Calculated properties

When P at the Σ13 symmetric tilt grain boundary of hcp Ru with boundary plane (31-40) and tilt axis [0001] (areal solute density 1/0.83 nm⁻²) is calculated with r2SCAN meta-GGA (remark: this method missed its lab check), the min E_seg vs. substitutional solute in bulk Ru (E_seg < 0: segregation favored) is -2.24 eV.